## bare Cu(111) slab, S atom (bonded to 4 F, and to Cu of the surface) of intact adsorbed SF4, surface coverage 1.14 nm⁻²
r²SCAN+rVV10 results
shortest bond length S-F: 1.57 Å
longest bond length S-F: 1.69 Å
bond length S-Cu (to the surface): 2.29 Å
height above the adsorbate-free surface's top heavy atom: 2.3 Å